{"formula": "Al6N5P", "sg": "Cm, monoclinic", "xc": "DFT-PBEsol", "formation energy [eV/atom]": -1.20}
{"formula": "AlHf2LiO6", "sg": "Pmm2, orthorhombic", "xc": "DFT-PBEsol", "formation energy [eV/atom]": -2.96}